[LDA on r²SCAN+rVV10 geometries] (Sr_Hf, V_O) defect pair at the 180° domain wall parallel to (010) in the polar orthorhombic Pca2₁ phase of HfO2, tetragonal mode preserved across the wall, polar layers in registry, charge state 0, defect pair at (0, 0, 0) and (0.25, -0.25, 0.25) in the nonpolar parent cell, 3-fold coordinated O site, one pair per 53 Å² of wall, wall motion with O remaining inside its cation tetrahedron (remark: not checked against measurements; the defect partly reverses its neighbours; the defect changes its form as the wall passes; a layer can be half reversed, so the wall's places are only nominal; an upper bound; may be far too low, as this method favours a form midway through the step): Ea for the wall step through the defect, easier direction = 0.060 eV, Ea for the wall step through the defect, harder direction = 1.762 eV
[r2SCAN] 2H-WSe2, N atom occupying a Se lattice site, total magnetic moment 1 μB for q = 0 and 0 μB for q = -1 (remark: this method missed its lab check): (0/−) acceptor level above the valence band = 0.23 eV, (0/−) acceptor level below the conduction band = 0.85 eV
[HSE06 on r²SCAN geometries] a-In–Ga–Zn–O with cation ratio In:Ga:Zn = 1:3:6, O atom (bonded to 1 In and 3 Zn; 3.40 Å from the defect) at an O vacancy (charge 0; the missing O was bonded to 4 Zn; nearest metals Zn at 1.6 Å, Zn at 1.8 Å, Zn at 1.9 Å, Zn at 2.6 Å and Ga at 3.5 Å) (remark: such values missed their lab check; a learned potential made the glass): oxygen-17 quadrupolar coupling C_Q = 1.76 MHz
[PBEsol on r²SCAN geometries] NbSi2 (P6222, #180), W solute, chemical potentials bounded by the elemental phases or spontaneous vacancy formation, competing compounds not considered (remark: not checked against measurements): Q_int (equilibrium, Nb-rich, from the most stable site) = 5.27 eV, Q_int (equilibrium, Si-rich, from the most stable site) = 7.24 eV
[LAK ΔSCF on r²SCAN geometries] non-crystalline In-Zn oxide of metal composition In:Zn = 1:5, Zn atom (neighbours O at 1.89, 1.91 and 1.94 Å; nearest metal Zn at 2.71 Å; 1.85 Å from the defect) at an O vacancy (charge +2; the missing O was bonded to 4 Zn; nearest metals Zn at 1.9 Å, Zn at 1.9 Å, Zn at 2.1 Å, Zn at 2.3 Å and Zn at 3.4 Å) (remark: not checked against measurements; a learned potential made the glass; includes a lasting rearrangement of the glass; without the cell's charged background, about 0.2 eV higher per unit of positive charge): XPS chemical shift ΔEb of the Zn 2p level relative to its mean in the defect-free film = 0.82 eV
[r2SCAN] non-crystalline In-Ga oxide of metal composition In:Ga = 1:5, Ga atom (bonded to 4 O; 3.68 Å from the defect) at interstitial H (charge -1; as H on metal; nearest metals Ga at 1.6 Å, Ga at 1.9 Å, Ga at 2.6 Å, Ga at 2.9 Å and Ga at 3.0 Å) (remark: such values missed their lab check; a learned potential made the glass; usually not the lowest form at this charge): ⁷¹Ga quadrupole coupling C_Q (eQV_zz/h) = 9.5 MHz, ηQ = 0.32
[PBEsol ΔSCF on r²SCAN+rVV10 geometries] α-cristobalite SiO2 (101) with silanol number αOH = 4.9 nm⁻² (single silanols), C atom (bonded to H, 2 C and Mg; one of 8 alike) of intact adsorbed Mg(EtCp)2, 0.61 nm⁻² coverage (remark: not checked against measurements): core-level C 1s binding-energy shift (relative to C bonded to H, 2 C and Mg in gaseous Mg(EtCp)2, a mean over 8 such atoms) = -0.99 eV
[r2SCAN] Mg_Hf near the a-HfO2/a-InGaZn4O7 interface, 0.7 Å deep in the a-HfO2 layer measured from interface 1, bonded to 5 O (remark: one site in one model; involves a charge at which the stack's own anions bond to each other; not converged with the cell's size; the same calculation in HSE06 missed its lab check): thermodynamic charge-state transition energy (+2/0) measured from the valence band top of amorphous InGaZn4O7 = 0.53 eV, thermodynamic charge-state transition energy (0/-2) measured from the valence band top of amorphous InGaZn4O7 = 0.75 eV
[r2SCAN] corundum (Al2O3), F atom occupying an O lattice site paired with an O vacancy defect, total magnetic moment 0 μB for q = -1 and 1 μB for q = -2 (remark: the same atoms are lower as another defect; this method missed its lab check): (−/2−) double acceptor level above the valence band = 7.13 eV, (−/2−) double acceptor level below the conduction band = 0.02 eV
[r2SCAN] interstitial metal atom, Zr, in a-SiN:H with hydrogen concentration of 20 at.%, charge state +3, EF at midgap, averaged over the lowest-energy site of each cell (remark: not checked against measurements; the glass is a bond-switching model): heat of solution relative to bulk Zr = 2.37 eV, dissolution energy with respect to a free Zr atom = -3.29 eV
[r2SCAN] a-In–Ga–Zn–O with cation ratio In:Ga:Zn = 3:1:2, O atom (bonded to 1 In, 1 Ga and 1 Zn; 2.48 Å from the defect) at interstitial H (charge +1; as a hydroxyl; nearest metals Zn at 2.3 Å, Zn at 2.5 Å, Zn at 2.8 Å, Ga at 3.1 Å and Zn at 3.1 Å) (remark: such values missed their lab check; a learned potential made the glass): oxygen-17 quadrupolar coupling C_Q = 4.89 MHz, ηQ = 0.18
[HSE06] CuAu-type In0.5Ga0.5As, Sn atom occupying an In lattice site paired with a Ga vacancy defect, ordered phase of the alloy, minimum-energy defect configuration at each q (remark: not checked against measurements): (-1/-2) charge transition level above the VBM at -1.5% hydrostatic volume change = 0.329 eV, (-1/-2) charge transition level above the VBM at +1.5% hydrostatic volume change = 0.360 eV, defect level E(-1/-2) − Ev, (001) biaxial strain of -2% = 0.249 eV, defect level E(-1/-2) − Ev, (001) biaxial strain of +2% = 0.410 eV, Fermi level above EV at which the stable charge state changes between -1 and -2, for the lowest-energy defect orientation at -1% strain under uniaxial stress along [100], indexed on the tetragonal cell = 0.284 eV, Fermi level above EV at which the stable charge state changes between -1 and -2, for the lowest-energy defect orientation at +1% strain under uniaxial stress along [100], indexed on the tetragonal cell = 0.334 eV
[HSE06] β-Ga2O3, Zn atom occupying a Ga lattice site paired with an O vacancy defect, lowest-energy structure taken separately for each charge (remark: not checked against measurements): minimum principal component of the elastic dipole tensor, charge state -1, Fermi level at the valence band maximum (positive for expansion) = -6.1 eV, intermediate principal component of the defect elastic dipole in charge state -1, Fermi energy at the valence-band maximum, positive for a defect that expands the host = 2.0 eV, largest eigenvalue of the defect force-dipole tensor at charge -1, with the Fermi level at the valence band edge (positive when the defect expands the lattice) = 3.2 eV
[r2SCAN] 4H-SiC (P63mc), P on C's site next to a vacancy of C, on the hexagonal site of C and the hexagonal site of C, net spin 1 μB at charge 0 and 0 μB at charge -1 (remark: one charge is never the lowest (negative U); the carrier changes its orbital on the way; from an extrapolated curve; such barriers missed their lab check, and real ones can be far lower): classical barrier for hole capture at charge state -1 (configuration-coordinate diagram) = 1.12 eV
[PBEsol] Mg at the Σ11 (113)[1-10] symmetric tilt grain boundary in bcc Mo, one solute atom per 0.99 nm² (remark: the same calculation in r2SCAN missed its lab check): lowest segregation energy, referenced to a substitutional site in bulk Mo (negative values favour segregation) = -1.10 eV
[HSE06-D3(BJ)//r²SCAN+rVV10] Ge(111) with one H on each top Ge atom, etch step (*Ge)GeH2Cl + H(g) → *Ge• + GeH3Cl(g) (H• breaking the last Ge-Ge back bond), 1.25 nm² surface cell (remark: this method missed its lab check on barriers; semilocal DFT tends to lower or remove radicals' barriers): activation energy from the adsorbed state = 0.18 eV, transition state energy with respect to the separated reactants = 0.17 eV, reverse barrier from the adsorbed products = 1.28 eV, overall barrier including desorption (largest rise from any state to a later one) = 0.40 eV
[r²SCAN molecular dynamics] fluorinated m-HfO2(-111) slab with F coverage of 18.3 nm⁻², one impact of a neutral 5 eV F atom, normal incidence, aim point 0.1 Å from the highest-lying Hf, line–atom distances 0.54 Å (F, 1.8 Å above top) and 0.10 Å (Hf, at top), 0 K slab, depth = distance below the highest host atom, negative when above (remark: the total energy wasn't well conserved; one trajectory, not a mean): kinetic energy of the substrate at t = 1.3 fs = 0.00 eV, kinetic energy of the substrate at t = 10.1 fs = 0.00 eV, kinetic energy of the substrate at t = 19 fs = 0.05 eV, kinetic energy of the substrate at t = 23.7 fs = 0.70 eV, kinetic energy of the substrate at t = 35.1 fs = 3.15 eV, kinetic energy of the substrate at t = 54.6 fs = 1.28 eV
[r2SCAN] zinc blende GaP, P antisite on the Ga site, total magnetic moment 0 μB for q = +2 and 1 μB for q = +1 (remark: other motions may carry the capture; such barriers missed their lab check, and real ones can be far lower): Eb (Marcus), electron capture, q = +2 = 0.39 eV
[r2SCAN] non-crystalline In-Ga oxide of metal composition In:Ga = 1:2, O atom (bonded to 1 In and 2 Ga; 1.82 Å from the defect) at interstitial H (charge -1; as a hydroxyl; nearest metals Ga at 2.4 Å, Ga at 2.6 Å, In at 2.6 Å, Ga at 2.7 Å and In at 3.0 Å) (remark: such values missed their lab check; a learned potential made the glass; metals trap two of the electrons, and in HSE06 such forms are almost never as stable as charge +1): oxygen-17 quadrupolar coupling C_Q = 3.24 MHz, ηQ = 0.67
[ωB97M-V//ωB97X-D3(BJ)] gas-phase dissociative ionization e⁻ + SbCl2(NHtBu) → SbCl2 + NHtBu⁺ (rearranged) + 2 e⁻ (remark: not checked against measurements): thermodynamic energy threshold E_thr at 0 K = 7.61 eV
[r²SCAN + a Boltzmann size-effect model] In4NiCa (Cmcm, #63), (010) single crystal, in-plane transport perpendicular to [100], fully diffuse surface scattering (p = 0) (remark: not checked against measurements; its bulk resistivity comes from a calculation that missed its lab check): resistivity of a 5 nm wide square wire at 295 K = 48.0 μΩ·cm, resistivity of a 10 nm wide square wire at 295 K = 32.0 μΩ·cm, resistivity of a 20 nm wide square wire at 295 K = 23.4 μΩ·cm
[r²SCAN+rVV10] a-InGaZnO4 surface with an areal OH density of 6.9 × 10¹⁴ cm⁻², reaction O-ZnMe* + H2O → O-Zn(OH)* + CH4 (co-reactant's ligand exchange; following O-H* + ZnMe2 → O-ZnMe* + CH4; the grafted Zn is bonded to two O of the surface), 1.16 nm² supercell (remark: one patch of a glass that a learned potential made): slab HOMO energy vs. vacuum after reaction (any gas-phase product removed) = -5.30 eV, post-reaction slab LUMO (vs. vacuum, any volatile product removed) = -3.47 eV, μ_after − μ_before for the surface in this step (per cell, outward component, without any gaseous product) = 0.53 e Å
[r²SCAN-D4//ωB97X-D3(BJ)] gas-phase ion-pair formation e⁻ + TaCl4(Me-amd) → TaCl3(Me-amd)⁺ + Cl⁻ + e⁻, Me-amd: N,N'-dimethylacetamidinato (remark: not checked against measurements): thermodynamic energy threshold E_thr at 0 K = 6.27 eV
[HISS] α-GaN, Ca atom occupying a Ga lattice site paired with a Si atom occupying a Ga lattice site, total magnetic moment 1 μB for q = +1 and 0 μB for q = 0 (remark: this method missed its lab check): (+/0) donor level above the valence band = 0.58 eV, (+/0) donor level below the conduction band = 3.48 eV
[PBEsol] wurtzite BeO containing 25 at.% zinc relative to total cations, fully relaxed, single Be36Zn12O48 SQS, single domain (remark: not checked against measurements): e33 piezoelectric coefficient = 0.62 C/m², e31 piezoelectric coefficient = -0.36 C/m², e15 piezoelectric coefficient = -0.20 C/m², effective piezoelectric stress coefficient e31,f of a clamped film = -0.54 C/m²
[HSE06 on r²SCAN geometries] non-crystalline In-Zn oxide of metal composition In:Zn = 1:3, In atom (bonded to 4 O; to 5 O without the defect; 2.14 Å from the defect) at an O vacancy (charge 0; the missing O was bonded to 1 In and 3 Zn; nearest metals Zn at 1.5 Å, Zn at 1.5 Å, In at 2.1 Å, Zn at 2.5 Å and Zn at 3.0 Å) (remark: such values missed their lab check, which had only other elements; a learned potential made the glass; it may ionize in a larger cell; the sign means little, as η is near 1): QCC C_Q for In-115 = -175 MHz
[RPBE] migration of F along a Σ3 [1-10](111) symmetric tilt grain boundary in fcc-Rh (remark: the same calculation in r2SCAN missed its lab check): [1-10] diffusion activation energy, migration plus any defect formation = 2.17 eV, [11-2] diffusion activation energy, migration plus any defect formation = 2.17 eV, change in diffusion activation energy from bulk to boundary (direction of lowest activation energy) = -0.15 eV, activation enthalpy of s·δ·Dgb relative to volume diffusion, lowest-energy direction = -0.30 eV
[rev-vdW-DF2] the reaction Al(C2H5)3Cl* → Al(C2H5)2Cl* + C2H5* on Al/Cu-terminated η2-CuAl(001) (axes b < c < a) (remark: this method puts whole depositions too far uphill): reaction energy relative to isolated adsorbed species, without coadsorbate interactions = -0.74 eV
[harmonic transition-state theory on RPBE//rev-vdW-DF2] transfer of one fluorine atom from IrF6* to the surface, leaving IrF5*, on IrAl(110) (Al/Ir-terminated, 2.9 preadsorbed CH3CH(CH2)CH3/nm²), surface cell area 1.02 nm² (remark: may be too fast, as any rise to the separated fragments isn't counted): log10 of the forward rate constant in s⁻¹ at 200 °C = 11.1, log10 of the forward rate constant in s⁻¹ at 300 °C = 11.4, log10 of the forward rate constant in s⁻¹ at 400 °C = 11.6
[r²SCAN ΔSCF] a-In–Ga–Zn–O with cation ratio In:Ga:Zn = 1:1:4, O atom (of a hydroxyl; neighbours Zn at 2.03 Å (which has 4 O), Zn at 2.04 Å (4 O), Zn at 2.14 Å (4 O); H at 0.985 Å; 0.98 Å from the defect) at interstitial H (charge -1; as a hydroxyl; nearest metals Zn at 2.5 Å, Zn at 2.5 Å, Zn at 2.5 Å, Zn at 2.8 Å and Ga at 3.2 Å) (remark: a learned potential made the glass; it may ionize in a larger cell; metals trap two of the electrons, and in HSE06 such forms are almost never as stable as charge +1; without the cell's charged background, about 0.2 eV higher per unit of positive charge): XPS chemical shift ΔEb of the O 1s level relative to its mean in the defect-free film = 1.59 eV
[r2SCAN] HfSiO4 (I41/amd), Si on Hf's site, net spin 2 μB at charge +2 and 1 μB at charge +1 (remark: the same atoms are lower as another defect; one charge would lose its carrier to a band; this method missed its lab check): (2+/+) double donor level above the valence band = -0.31 eV, (2+/+) double donor level below the conduction band = 6.30 eV
[PBEsol ΔSCF on HSE06 geometries] SiO2/GaN(1-100), O atom (bonded to 1 Si at 1.60 Å and 1 Ga at 1.83 Å with an angle of 126°; 5.1 Å from the defect's centre; 0.9 Å into the amorphous SiO2 from the interface) at an N vacancy (charge -1; 3.4 Å into the GaN from the interface) in a stack (remark: atoms' shifts narrowly missed their lab check; one small model of the interface): O 1s CLS vs. mean BE inside defect-free a-SiO2 = -1.70 eV, initial-state O 1s CLS vs. the mean line of the defect-free a-SiO2 interior = -0.59 eV, final-state shift ΔEFS(O 1s) vs. the mean line inside a-SiO2 without the defect = -1.11 eV